Computed values

Al2SSe2 (Cm) was studied in PBEsol, where its K0 equals 32 GPa. GaAl4As3Sb2 (R3m) was studied in PBEsol, where its K0 equals 63 GPa.